First-principles data

## BaMgAu2 (space group #166)
DFT-PBEsol results
bulk modulus K: 48 GPa